Calculated properties

rhombohedral Ti2Fe3Sb2 (R3m, rhombohedral) was studied in DFT-r2SCAN, where its formation energy from the elements equals -0.2 eV per atom.
Within HSE06+D3, orthorhombic InTeI (Pca2_1, orthorhombic) is found to have a formation energy from the elements of -0.5 eV per atom.
Within DFT-HSE06, hexagonal Hg3W7As2S12 (P-6, hexagonal) is found to have a formation energy from the elements of -0.7 eV per atom.
Within r2SCAN+rVV10, rhombohedral KSi4(SeH)3Se7 (R3, rhombohedral) is found to have a formation energy from the elements of -0.5 eV per atom.
KICl2 (Pbca) was studied in r2SCAN+rVV10, where its formation energy from the elements equals -1.3 eV per atom.
Within DFT-r2SCAN, trigonal thallium monoselenide (P-3m1, trigonal) is found to have a formation energy from the elements of -0.3 eV per atom. When TlSe (I4/mcm) is measured, the formation enthalpy is -61.3 kJ/mol (298 K).
Within DFT-r2SCAN, orthorhombic HoNiSi3 (Cmmm, orthorhombic) is found to have a formation energy from the elements of -0.7 eV per atom.
cubic LiCa2Ga (Fm-3m, cubic) was studied in DFT-r2SCAN, where its formation energy from the elements equals -0.3 eV per atom.
cubic La2Yb2Sb3 (I2_13, cubic) was studied in DFT-r2SCAN, where its formation energy from the elements equals -1.3 eV per atom.
Within DFT-r2SCAN, monoclinic Cu2InCrSe4 (Pm, monoclinic) is found to have a formation energy from the elements of -0.5 eV per atom.
Within DFT-r2SCAN, tetragonal ScHf2Sb (I-4, tetragonal) is found to have a formation energy from the elements of -0.5 eV per atom.
orthorhombic Ba2AuBi2 (Imm2, orthorhombic) was studied in DFT-PBE, where its formation energy from the elements equals -0.8 eV per atom.
Within DFT-HSE06, Sr2GaSbO6 (R-3) is found to have a formation energy from the elements of -2.3 eV per atom.
orthorhombic Sr2GaPb (Amm2, orthorhombic) was studied in DFT-PBE, where its formation energy from the elements equals -0.5 eV per atom.
Within DFT-r2SCAN, Cs3PdC2 (P6322) is found to have a formation energy from the elements of 0.0 eV per atom.
monoclinic IBrCl (C2/m, monoclinic) was studied in r2SCAN+rVV10, where its formation energy from the elements equals -0.1 eV per atom.